DFT results

[HSE] CuHg2AlS4 (I-4): volume = 22 Å³ per atom
[r²SCAN] GaRu6Sn4Zn (P6/mmm, no. 191) (remark: doubtful): elastic constant C44 = 57.76 GPa, Poisson's ratio (Hill average) = 0.327, longitudinal speed of sound in a polycrystal = 4.978 km/s, transverse speed of sound in a polycrystal = 2.526 km/s, elastic Debye temperature = 315.8 K
[GGA-PBEsol] NbPdTa (P4/nmm, no. 129): lattice constant a = 3.276 Å, lattice constant c = 9.256 Å, density = 12.71 g/cm³, mean distance to the nearest neighbour = 2.727 Å, mean distance from Pd to its 14 nearest neighbours = 2.933 Å
[r²SCAN] InPd (P6/mmm, no. 191): resistivity times mean free path, ρλ (along c) = 6.908 10⁻¹⁶ Ω m²
[GGA-PBEsol] BiSbZr2 (R3m, no. 160), -2.25% uniaxial strain along [0001]: volume = 25 Å³ per atom
[rMS-RPBEl] Cu2MnS4Sb (I-42m, no. 121): net magnetic moment = 0.5 μB per atom
[WC] CaAu2Al (R-3m): volume = 21 Å³ per atom
[r²SCAN] IO6PtRb (P312, no. 149) (remark: without LO-TO splitting): highest zone-center phonon frequency = 666 cm⁻¹
[PET-OMAD-S (machine-learned potential)] Al3Ru6TaZr2 (Cmmm, no. 65): formation energy = -0.7 eV per atom
[HSE] AlB2GaN4 (R3m, no. 160), +2% biaxial strain in the (0001) plane, other dimensions held: calculated smallest direct gap = 4.935 eV
[r²SCAN] AuBiCa2 (Fm-3m, no. 225), -0.75% biaxial strain in the (001) plane: energy relative to the unstrained cell = 1.078 meV/atom, mean in-plane stress, positive in tension = -0.854 GPa
[PET-OMat-S (machine-learned potential)] Co2RuSi2 (I4/mmm, no. 139): lowest optical phonon at the zone centre (negative if imaginary) = -42.98 cm⁻¹
[r²SCAN] AsGaMo (P4/nmm, no. 129): volume = 16 Å³ per atom
[DD-RSH-CAM+SOC] Br2Cl4Cs2Ti (C2/m, no. 12): calculated band gap = 4.8 eV
[HSE] InO3Sb (Pnma, no. 62): mean electron effective mass = 0.67 electron masses
[PET-OMat-S+D3(BJ) (machine-learned potential)] RbInBr3 (Imm2): formation energy = -1.4 eV per atom